Simulation summary

thermal ALD of Ru on Ru(0001) from Ru(cymene)(chd), then O2, then NH3, doses: 10 Pa for 2 s then 100 Pa for 10 s then 100 Pa for 10 s, with 5 s purges, chd: 1,3-cyclohexadiene, cymene: p-cymene | a mean-field microkinetic model on rev-vdW-DF2 (worse than guessing on published processes) (remark: this model missed its lab check; the model has no sink for the precursor's carbon, so any that stays limits growth; no growth of Ru, with solid RuO2 favoured; that may be false, as this functional puts deposition too far uphill) | net number of Ru atoms deposited per unit area per cycle at 100 °C 0.00 atoms/nm²
thermal ALD of RuSi on Ru/Si-terminated CsCl-type RuSi(110) from Ru(EtCp)2, then SiH3CH3, doses: 10 Pa for 2 s then 100 Pa for 10 s, with 5 s purges | a mean-field microkinetic model on RPBE//rev-vdW-DF2 (worse than guessing on published processes) (remark: this model missed its lab check; growth from the precursor alone may be false; the model has no sink for the precursor's carbon, so any that stays limits growth; no growth of RuSi, with solid C favoured; that may be false, as this functional puts deposition too far uphill; not yet steady) | net number of Ru atoms deposited per unit area per cycle at 200 °C 0.00 atoms/nm² | net number of Si atoms deposited per unit area per cycle at 200 °C 0.00 atoms/nm²